{"formula": "InAl2As3", "sg": "Cmc21", "xc": "HSE", "calculated minimum direct band gap [eV]": 2.08}
{"formula": "YB3C3", "sg": "Pm-3n", "xc": "HSE", "calculated minimum direct band gap [eV]": 2.25, "calculated band gap in the presence of spin-orbit coupling [eV]": 1.01}
{"formula": "LaYO2(CN2)", "sg": "P21/m, #11", "xc": "HSE", "calculated minimum direct band gap [eV]": 5.02}
{"formula": "La4O4SeS2", "sg": "Amm2", "xc": "HSE", "calculated minimum direct band gap [eV]": 3.17}
{"formula": "RuC2O2I2", "sg": "P-1, #2", "xc": "r²SCAN+rVV10", "calculated minimum direct band gap [eV]": 2.35}
{"formula": "Sr8O7(O2)", "sg": "C2/c, #15", "xc": "r²SCAN", "calculated minimum direct band gap [eV]": 3.90}
{"formula": "Dy15AsO24", "sg": "R3", "xc": "HSE", "remark": "4f levels left out", "calculated minimum direct band gap [eV]": 4.45, "calculated band gap in the presence of spin-orbit coupling [eV]": 4.38}
{"formula": "SrSnSe2", "sg": "Fd-3m, #227", "xc": "HSE", "calculated minimum direct band gap [eV]": 2.04, "calculated band gap in the presence of spin-orbit coupling [eV]": 1.99}
{"formula": "ordered In0.25Ga0.25Al0.5Sb", "sg": "I-42m, #121", "xc": "HSE06+D3", "calculated minimum direct band gap [eV]": 1.57, "calculated band gap in the presence of spin-orbit coupling [eV]": 1.09, "density [g/cm³]": 5.16, "E_hull (compound itself excluded from the hull) [meV atom⁻¹]": 5}
{"formula": "Mg2Be3(PO4)3(OH)·6H2O", "sg": "P63, #173", "xc": "HSE", "calculated minimum direct band gap [eV]": 7.43}
{"formula": "SnB2O4", "sg": "Pbcn, #60", "xc": "HSE", "calculated minimum direct band gap [eV]": 3.34}
{"formula": "NaAgF2", "sg": "R-3m, #166", "xc": "HSE", "calculated minimum direct band gap [eV]": 3.75, "calculated band gap in the presence of spin-orbit coupling [eV]": 3.30}
{"formula": "Li2HgSiO4", "sg": "Pc, #7", "xc": "HSE", "calculated minimum direct band gap [eV]": 3.24}
{"formula": "PbMoO4 (lead molybdate)", "sg": "I41/amd, #141", "xc": "HSE", "calculated minimum direct band gap [eV]": 3.97, "calculated band gap in the presence of spin-orbit coupling [eV]": 3.76}
{"formula": "Mg3Hg4Te3", "sg": "P-43n, #218", "xc": "HSE", "calculated minimum direct band gap [eV]": 1.04, "calculated band gap in the presence of spin-orbit coupling [eV]": 0.72}
{"formula": "TaFeRuAl", "sg": "F-43m, #216", "xc": "r²SCAN", "calculated minimum direct band gap [eV]": 0.68}
{"formula": "NaAlThO4", "sg": "Pnma", "xc": "HSE", "calculated minimum direct band gap [eV]": 5.44, "calculated band gap in the presence of spin-orbit coupling [eV]": 5.17, "density [g/cm³]": 5.66, "E_hull (compound itself excluded from the hull) [meV atom⁻¹]": 113}
{"formula": "K2Li2TiO4", "sg": "P21/c, #14", "xc": "HSE", "calculated minimum direct band gap [eV]": 5.95}
{"formula": "α-quartz germanium dioxide", "expt.": "band gap = 6.6 eV (hexagonal, quartz type), density = 4.23 g/cm³ (hexagonal, 298 K)", "xc": "HSEsol", "calculated minimum direct band gap [eV]": 5.64, "calculated band gap in the presence of spin-orbit coupling [eV]": 5.56, "density [g/cm³]": 4.27, "E_hull (compound itself excluded from the hull) [meV atom⁻¹]": 78}
{"formula": "KNaMgSnSe4", "sg": "P422", "xc": "r²SCAN+rVV10", "calculated minimum direct band gap [eV]": 1.77}
{"formula": "(CH4)(S8)", "sg": "Imm2, #44", "xc": "HSE", "calculated minimum direct band gap [eV]": 3.90}
{"formula": "KZnP", "sg": "P63/mmc, #194", "xc": "HSE", "calculated minimum direct band gap [eV]": 1.67}
{"formula": "Ta2SbO6F3", "sg": "I222, #23", "xc": "HSE", "calculated minimum direct band gap [eV]": 5.34}
{"formula": "Rb2Sr8Te9", "sg": "R-3m, #166", "xc": "vdW-DF-cx", "calculated minimum direct band gap [eV]": 1.67}